Calculated properties

HeSiO2 (Ima2) / PBE0 / calculated smallest direct band-gap energy E$_g$,dir: 9.56 eV / crystal density: 2.12 g/cm3 / energy relative to the most stable decomposition products: 17 meV atom⁻¹
cubic C1 N3 V4 (Pm-3m), without spin polarization / r2SCAN / formation energy per atom: -1.0 eV atom⁻¹
cubic cobalt(II) oxide (Fm-3m), transition: Néel / r²SCAN linear response, mean field / mean-field Néel temperature T_N from linear-response theory: 490 K
tetragonal Ca1 Cr1 F4 (I4/mcm) / r²SCAN+U / cell volume per atom: 13 Å³/atom